SrSnC in P4/nmm, with the lattice vectors of SrSnN | r2SCAN+rVV10 | density of states within about 0.2 eV of the Fermi energy: 0.336 states/eV per atom
BaNiPF in P4/nmm, (001) plane strained biaxially by -1.6% | HISS | density of states within about 0.2 eV of the Fermi energy: 0.273 states/eV per atom
V<sub>3</sub>Al in P4/mmm | PBEsol | density of states within about 0.2 eV of the Fermi energy: 0.725 states/eV per atom | mean Fermi velocity ⟨v<sub>F</sub>⟩: 2.840 10⁵ m/s
NiPtPb<sub>2</sub> in P-3m1 | HSEsol | density of states within about 0.2 eV of the Fermi energy: 0.344 states/eV per atom | mean Fermi velocity ⟨v<sub>F</sub>⟩: 11.10 10⁵ m/s
ordered W<sub>0.8</sub>Mo<sub>0.2</sub> in Fmmm, uniaxial [010] strain of +2.4% | BLYP | density of states within about 0.2 eV of the Fermi energy: 0.536 states/eV per atom
Mg3Rh3In in R-3m | HSE06 | density of states within about 0.2 eV of the Fermi energy: 0.211 states/eV per atom
Nb2RuN in P-6m2 | BLYP | density of states within about 0.2 eV of the Fermi energy: 1.100 states/eV per atom | mean Fermi velocity ⟨v<sub>F</sub>⟩: 2.692 10⁵ m/s
SrCd<sub>2</sub>Sn<sub>2</sub> in I4/mmm | LDA | density of states within about 0.2 eV of the Fermi energy: 0.411 states/eV per atom
PtSi4C4Sn in P3m1, +0.5% biaxial strain in the (11-20) plane | TM | density of states within about 0.2 eV of the Fermi energy: 0.167 states/eV per atom | strain energy: 0.751 meV per atom | direction-averaged in-plane stress σ<sub>ip</sub> (positive for tension): 2.024 GPa
MgNb2Ni3 in P4/mmm, +1.6% biaxial strain in the (001) plane | PBEsol+SOC | density of states within about 0.2 eV of the Fermi energy: 0.795 states/eV per atom
InGa<sub>3</sub>N<sub>3</sub>As in Cm, (010) plane strained biaxially by +1% | HSE06 | density of states within about 0.2 eV of the Fermi energy: 0.034 states/eV per atom | strain energy: 2.556 meV per atom | direction-averaged in-plane stress σ<sub>ip</sub> (positive for tension): 2.782 GPa
hcp Fe, +0.75% shear deformation between [0001] and [1-100] | PBEsol | density of states within about 0.2 eV of the Fermi energy: 1.177 states/eV per atom | mean Fermi velocity ⟨v<sub>F</sub>⟩: 3.782 10⁵ m/s | strain energy: 0.325 meV per atom | τ<sub>shear</sub>: 1.415 GPa
beta-CoAl, +3.6% shear deformation between [110] and [001] | GW (G0W0 from PBEsol) | density of states within about 0.2 eV of the Fermi energy: 0.418 states/eV per atom | mean Fermi velocity ⟨v<sub>F</sub>⟩: 2.538 10⁵ m/s
Au<sub>2</sub>Ni<sub>2</sub>SnSb in I4mm | r²SCAN | density of states within about 0.2 eV of the Fermi energy: 0.625 states/eV per atom
InBi in P4/nmm | HSE12s | density of states within about 0.2 eV of the Fermi energy: 0.125 states/eV per atom
AuNNb3 in Pm-3m | r²SCAN | density of states within about 0.2 eV of the Fermi energy: 0.817 states/eV per atom | directionally averaged bare plasma frequency: 4.590 eV | ρ<sub>0λ</sub> averaged over transport directions: 8.766 10⁻¹⁶ Ω m²